Within HSE06, interstitial O near the a-SiO2/a-InGaZnO4 interface in structure model 2 (6.3 Å into the amorphous InGaZnO4 from interface 2, bonded to 1 Ga + 1 In + 1 Zn at charge +2, bonded to 1 Ga + 1 In + 1 Zn at charge -2) (remark: one site in one model; the defect moves or rebonds away from this site; this method missed its lab check; includes rebonding) is found to have a vertical charge transition level above the VBM of amorphous InGaZnO4 (charge +1 → 0) of 3.23 eV, a relaxation energy after the vertical transition from charge +1 to 0 of 2.17 eV and a mass-weighted atomic displacement on charge capture or emission, ΔQ (+1/0) of 14.6 amu^½ Å. Fe substituting for Ga near the a-Al2O3/a-InGaZnO4 interface (layer: amorphous InGaZnO4, distance from interface 2: 0.4 Å, bonded atoms: 5 O) was studied in HSE06 (remark: one site in one model; one charge is only metastable; the glass itself may hold the carrier; includes rebonding), where its vertical charge transition level above the VBM of amorphous InGaZnO4 (charge -1 → 0) equals 1.36 eV, its relaxation energy after the vertical transition from charge -1 to 0 equals 1.56 eV and its mass-weighted atomic displacement on charge capture or emission, ΔQ (0/-1) equals 6.6 amu^½ Å. Within HSE06, interstitial-type O defect near the boundary of non-crystalline HfO2 on non-crystalline InGaZnO4 (0.7 Å into amorphous InGaZnO4 from interface 1, bonded to 1 In + 1 O at charge +1 and to 1 Ga + 1 In + 1 Zn at charge -2) (remark: one site in one model; this method missed its lab check; includes rebonding) is found to have a vertical charge transition level above the VBM of amorphous InGaZnO4 (charge +1 → 0) of 3.36 eV, a relaxation energy after the vertical transition from charge +1 to 0 of 1.91 eV and a mass-weighted atomic displacement on charge capture or emission, ΔQ (+1/0) of 9.8 amu^½ Å.